DFT results

Within DSH, ZrRuTe in F-43m (+2.4% uniaxial strain along [111], other dimensions held) is found to have a theoretical direct gap E_g,dir of 1.286 eV.

MgCdSTe in R3m (+2% biaxial strain in the (0001) plane, other dimensions held) was studied in MS1, where its theoretical direct gap E_g,dir equals 1.347 eV.

Within HSE06, monoclinic ordered Rb0.75Li0.25I2 in Cm is found to have a theoretical direct gap E_g,dir of 1.897 eV.

Within PBEsol, tetragonal Ag1 In1 Mg2 Se4 in I-42m (under 4 GPa) is found to have a theoretical direct gap E_g,dir of 1.280 eV.

When unstrained SiC (3C, F-43m) is measured, the smallest direct gap is 6.0 eV (298 K). Within HSE06, 2H-carborundum in P6_3mc (sheared by +1.5% between the [1-100] and [11-20] axes) is found to have a theoretical direct gap E_g,dir of 5.094 eV.

Na2TeBr3Cl3 in Cm was studied in HSE12, where its theoretical direct gap E_g,dir equals 3.510 eV.

cubic Cl6 Rb2 S1 in Fm-3m (ε = +1% along [111], all other strain components zero) was studied in B1WC, where its theoretical direct gap E_g,dir equals 3.274 eV.

rhombohedral ordered Mg0.6Zn0.4O in R-3m was studied in HSE06, where its theoretical direct gap E_g,dir equals 4.711 eV.

Within r2SCAN, orthorhombic As1 Ga3 P2 in C222 is found to have a theoretical direct gap E_g,dir of 1.738 eV.

Measurements on ZrO2 (tetragonal, P42/nmc) find a smallest direct gap of 5.87 eV (film, nanostructure, 5 nm layers in Al2O3 nanolaminate, Al2O3 absorption subtracted, optical transmission and reflection). ZrO2 in P42/nmc was studied in HSE06, where its theoretical direct gap E_g,dir equals 5.796 eV.

half-Heusler VCoGe was studied in HSE06, where its theoretical direct gap E_g,dir equals 2.213 eV, its directional harmonic mean hole mass ⟨1/m_h*⟩⁻¹ equals 1.248 m_0, its isotropic shear modulus μ (Hill approximation) equals 101.9 GPa, its polycrystalline Young's modulus (Hill) equals 262.4 GPa, its elastic stiffness coefficient c11 equals 340.4 GPa and its elastic stiffness coefficient c12 equals 139.5 GPa.

orthorhombic Pb2 S3 Sr1 in Immm was studied in DD-PBE0, where its theoretical direct gap E_g,dir equals 2.088 eV.